Calculations on C₁₂H₂₂ClNO₄ (P2₁) with hybrid DFT (HSE06) yield a theoretical direct band gap of 6.33 eV and a bandgap calculated with spin–orbit coupling (SOC) of 6.30 eV. Calculations on K₂FeGeO₄ (I4̄) with hybrid DFT (HSE06) yield a theoretical direct band gap of 2.82 eV. Calculations on K₂NaZn₂H₅C₄O₁₄ (P2₁/c) with hybrid DFT (HSE06) yield a theoretical direct band gap of 6.40 eV and a bandgap calculated with spin–orbit coupling (SOC) of 6.40 eV. Calculations on RhGeTe₃ (R3̄) with hybrid DFT (HSE06) yield a theoretical direct band gap of 1.23 eV, a bandgap calculated with spin–orbit coupling (SOC) of 0.36 eV and a theoretical minimum direct band gap with spin-orbit coupling of 1.12 eV. Calculations on C₃₄H₂₀F₄O₂ (P1̄) with hybrid DFT (HSE06) yield a theoretical direct band gap of 1.58 eV and a bandgap calculated with spin–orbit coupling (SOC) of 1.58 eV. Calculations on lithium ytterbium aluminum chloride (LiYbAlCl₆) (P3̄1c) with DFT (r2SCAN) yield a theoretical direct band gap of 1.09 eV and a bandgap calculated with spin–orbit coupling (SOC) of 0.58 eV. With hybrid DFT (HSE06), we obtain for Ba₂Ag(PO₄)₂ (C2/m) a theoretical direct band gap of 2.29 eV. With hybrid DFT (HSE06), we obtain for C₁₉H₁₅ClN₄O (Cc) a theoretical direct band gap of 3.58 eV and a bandgap calculated with spin–orbit coupling (SOC) of 3.58 eV. With hybrid DFT (HSE06), we obtain for rubidium silver fluoride (RbAg₂F₃) (Pmmn) a theoretical direct band gap of 3.23 eV and a bandgap calculated with spin–orbit coupling (SOC) of 2.03 eV. With hybrid DFT (HSE06), we obtain for potassium sodium zinc germanide (K₃NaZn₂Ge₂) (Pm) a theoretical direct band gap of 0.99 eV and a bandgap calculated with spin–orbit coupling (SOC) of 0.56 eV. Calculations on GeHF₅ (Cc) with r²SCAN+rVV10 yield a theoretical direct band gap of 6.25 eV. Calculations on Sr₃CrSbO₇ (I4mm) with hybrid DFT (HSE06) yield a theoretical direct band gap of 2.20 eV and a bandgap calculated with spin–orbit coupling (SOC) of 1.91 eV. Calculations on rubidium lithium uranium telluride (Rb₃LiU₂Te₆) (C2/m) with hybrid DFT (HSE06) yield a theoretical direct band gap of 1.92 eV. With hybrid DFT (HSE06), we obtain for sodium bismuth iron oxide (NaBi₂FeO₆) (R3) a theoretical direct band gap of 1.74 eV and a bandgap calculated with spin–orbit coupling (SOC) of 1.55 eV. Calculations on Y₄MnOSe₆ (P6₃mc) with hybrid DFT (HSE06) yield a theoretical direct band gap of 2.84 eV. With hybrid DFT (HSE06), we obtain for Cs₃Er(PO₄)₂ (P3̄m1) (remark: 4f levels left out) a theoretical direct band gap of 6.82 eV.